When Na2KPO4 (I-42m) is calculated with PBEsol (remark: doubtful), the hole mass (harmonic mean over directions) is 4.288 m_e.
When PbLaO₂Br (I4mm) is calculated with r2SCAN, the hole mass (harmonic mean over directions) is 2.475 m_e.
When BiNbK₂O₆ (Fm3̄m) is calculated with r2SCAN (remark: doubtful), the hole mass (harmonic mean over directions) is 1.446 m_e.
When GeTiN₂O (I4mm) is calculated with PBEsol, the hole mass (harmonic mean over directions) is 0.649 m_e.
We ran MGGAC on Ag₂SrGeS₄ (I222) and found that its hole mass (harmonic mean over directions) is 0.444 m_e.
When AuCs₄Cl₃ (Pm3̄m) is calculated with LDA, the hole mass (harmonic mean over directions) is 0.383 m_e, the shear modulus (Hill average) is 7.20 GPa, the Young's modulus (Hill average) is 19.05 GPa, the elastic constant C11 is 44.15 GPa, the elastic constant C12 is 4.84 GPa and the elastic constant C44 is 3.10 GPa.
When InLiO₂ (R3̄m) is calculated with r2SCAN (remark: doubtful), the hole mass (harmonic mean over directions) is 1.163 m_e.
We ran AK13 on SbGa3Se4TeS (Cm) (remark: doubtful) and found that its hole mass (harmonic mean over directions) is 1.550 m_e.
When Zn₂CdBe₂Se₅ (R3m) is calculated with r2SCAN+SOC, the hole mass (harmonic mean over directions) is 0.464 m_e.
We ran PBEsol on In₂ScBN₄ (C2/m) (remark: doubtful) and found that its hole mass (harmonic mean over directions) is 0.668 m_e.
We ran PBEsol on Cs5RbAu4I2 (C2/m) (remark: doubtful) and found that its hole mass (harmonic mean over directions) is 1.043 m_e.
When BiInRb₂I₆ (R3) is calculated with PBEsol, the hole mass (harmonic mean over directions) is 0.110 m_e, the shear modulus (Hill average) is 4.32 GPa, the Young's modulus (Hill average) is 11.69 GPa, the elastic constant C11 is 20.81 GPa and the elastic constant C12 is 12.35 GPa.
We ran PBEsol on InNa₄I₅ (Immm) and found that its hole mass (harmonic mean over directions) is 0.467 m_e, its shear modulus (Hill average) is 8.11 GPa, its Young's modulus (Hill average) is 21.00 GPa, its Poisson's ratio (Hill average) is 0.294 and its longitudinal speed of sound in a polycrystal is 2.621 km/s.
When NaLiZrSe3 (C2/m) is calculated with LDA (VWN), the hole mass (harmonic mean over directions) is 0.399 m_e.
When MgCa₅S₆ (C2/m) is calculated with r2SCAN+D3(BJ)-ATM, the hole mass (harmonic mean over directions) is 0.524 m_e.
When AlAuIn₂Sb₂P₂ (P1) is calculated with r2SCAN, the hole mass (harmonic mean over directions) is 0.470 m_e.